First-principles data

| Formula | Symmetry | Case | Theory | Remark | Result |
|---|---|---|---|---|---|
| amorphous multicomponent oxide with In, Ga and Zn cations in a mole ratio of 2:2:1 | - | H on metal at interstitial H (charge -1) | HSE06 on r2SCAN geometries | such values missed their lab check, which had only other elements; a learned potential made the glass; some sites aren't minima in HSE06; some sites include a lasting rearrangement of the glass; most sites probably have a lower form | size of the quadrupole coupling C_Q of ²H (mean over 32 sites) 0.057 MHz; size of the quadrupole coupling C_Q of ²H (lowest of 32 sites) 0.015 MHz; size of the quadrupole coupling C_Q of ²H (highest of 32 sites) 0.088 MHz; scatter (1σ) of the size of the quadrupole coupling C_Q of ²H (over 32 sites) 0.017 MHz; size of the quadrupole coupling C_Q of ²H (mean over the 4 sites where it's bonded to 1 Ga) 0.076 MHz; size of the quadrupole coupling C_Q of ²H (mean over the 3 sites where it's bonded to 1 Ga and 1 Zn) 0.059 MHz |
| defect complex of an oxygen vacancy and an added fluorine atom near the a-SiO2/a-InGaZnO4 heterointerface | - | 6.3 Å into the amorphous InGaZnO4 from interface 2 | HISS | one site in one model; an unsure charge correction; a lower structure may be missing; not checked against measurements | passivation reaction energy (negative if exothermic) exchanging atoms with F2 molecules (Fermi level at mid-gap of amorphous InGaZnO4) -2.91 eV; passivation reaction energy (negative if exothermic) from HF, releasing 1/2 H2 (Fermi level at mid-gap of amorphous InGaZnO4) 0.14 eV |
| reaction [Zn(H2O)6]²⁺ + CH4N2O ⇌ [Zn(CH4N2O)(H2O)5]²⁺ + H2O in aqueous solution | - | ligand, in any protonation state: urea | ωB97M-V/C-PCM//B3LYP-D4 with no outer waters | the same calculation in ωB97M-V/SMD missed its lab check | log10 of the binding constant at 25 °C 1.3 |
| gas-phase reaction ZnMe(NiPr2) → ZnMe + NiPr2 | - | - | a collision-limit estimate on r2SCAN-D4//PBE0-D3(BJ) | not checked against measurements | log10 of an upper bound on the high-pressure rate constant in s⁻¹ (200 °C) -12.5; log10 of an upper bound on the high-pressure rate constant in s⁻¹ (300 °C) -7.0; log10 of an upper bound on the high-pressure rate constant in s⁻¹ (400 °C) -3.2 |
| F-terminated m-ZrO2(-111) (18.0 F nm⁻²) | - | reaction Zr* + 4 F* + 3 SiH4(g) → Zr vacancy + ZrH3F(g) + 3 SiH3F(g) at a top Zr atom (originally bonded to already come out onto the surface, 6.4 Å from its site, and has 6 F), in a rebuilt form of the surface, 1.33 nm² cell | rev-vdW-DF2//r2SCAN+rVV10 | r2SCAN+rVV10 missed its lab check on which materials etch; the surface has many rebuilt forms, and lower ones may exist; the surface is metastable, as it has a lower form | overall reaction energy per atom removed 5.71 eV |
| added fluorine atom in amorphous WSi2 | - | mean over cells, most stable site half filled in equilibrium with ideal F2 gas | r²SCAN | not checked against measurements; a cell of the glass isn't fully settled; a most stable site has a host atom moved to another place, and a lower one may have been missed; a learned potential made the glass | log10 of the gas pressure in bar (25 °C) -79.3; log10 of the gas pressure in bar (100 °C) -61.7; log10 of the gas pressure in bar (400 °C) -30.5 |
| Mn at the Σ9 (221)[1-10] symmetric tilt grain boundary in fcc Ir | - | one solute atom per 0.89 nm² | RPBE | the same calculation in r2SCAN missed its lab check | segregation energy from a substitutional site in bulk Ir (negative if bound) (most stable site) -0.10 eV |
| amorphous In-Ga-Zn oxide (In:Ga:Zn = 2:1:1) | - | 13 O atoms (those within 4 Å of the defect) at an O vacancy holding one H (charge -1; as H on metal; the missing O was bonded to 3 In and 1 Zn; nearest metals Zn at 1.9 Å, In at 2.2 Å, In at 2.2 Å, In at 2.8 Å and Zn at 3.5 Å) | r²SCAN | not checked against measurements; a learned potential made the glass; it may ionize in a larger cell; metals trap two of the electrons, and in HSE06 such forms are almost never as stable as charge +1; without the cell's charged background, about 0.2 eV higher per unit of positive charge | mean initial-state O 1s binding-energy shift (relative to the same atoms without the defect) -0.01 eV |
| Hf(N(CH3)2)2Cp adsorbed on Si-terminated HfSi(210) (axes b < c < a) | - | - | optB88-vdW//rev-vdW-DF2 | the same calculation in rev-vdW-DF2 missed its lab check | formation energy (against Hf(s), CH4(g), NH3(g) and H2(g)) 4.68 eV |
| amorphous LaAlO3 network | - | reaction La-O + NH3 → La-NH2 + H-O of one molecule with one La-O bond, at one 2.45 Å bond picked as typical, with the attacked La bonded to 6 O, and the leaving O to 1 Al and 3 La at angles of 99°, 112° and 121° to the bond, before the molecule comes | r2SCAN+rVV10 | a learned potential made the glass | Bader charge of the attacked La 2.16 e; Bader charge of the leaving O -1.53 e |
| organosilica glass (SiCOH) with Si:CH3 = 3:1 (model composition Si30C10O55H30) | - | reaction Si-O + HF → Si-F + H-O of one molecule with one Si-O bond, at one 1.62 Å bond picked as typical, with the attacked Si bonded to 4 O, and the leaving O to 2 Si at an angle of 132° to the bond | r2SCAN+rVV10 | the glass is a bond-switching model | zero-point correction to the energy of the molecule beside the bond before it reacts (relative to the free gas and the empty glass) 0.07 eV; zero-point correction to the reaction energy (from the free gas and the empty glass) 0.09 eV |
| gaseous ScI2⁺ | - | singlet, cation of: scandium diiodide | ωB97X-D3(BJ) | - | Sc-I distance (center to ligand) 2.515 Å; I-Sc-I angle 117 degrees |
| N vacancy in a stack of monoclinic HfO2(001) sandwiched between TaN(001) electrodes | - | 4.2 Å inside the electrode from interface 1, at a site bonded to 6 Ta, 7.5×10¹³ per cm² | LAK | one site in one model; not checked against measurements | formation energy at the electrode's Fermi level (against N2 molecules) 1.01 eV |
| Al | Fm-3m | cleavage through a sheet of Ir on Al sites in the (111) plane, 3.63 Ir per nm² or 1 per 4 primitive cells of the plane, neutral cell, cut between atomic planes 2.30 Å apart | r2SCAN+rVV10 on r2SCAN geometries | not checked against measurements | relaxed work of separation (both faces together) 2.37 J/m² |
| gaseous pyridazine | - | - | ωB97M-V//ωB97X-D3(BJ) | not checked against measurements; more diffuse functions might bind the anion more; the ion is at best metastable | anion vertical detachment energy 0.03 eV |
| amorphous form of InGaZnO4 | - | Ga atom (bonded to 5 O at 1.82 to 2.04 Å), defect-free, quenched sample 5 | LAK on r2SCAN geometries | such values missed their lab check; a learned potential made the glass; the sign means little, as η is near 1 | quadrupole coupling C_Q of ⁷¹Ga 9.0 MHz |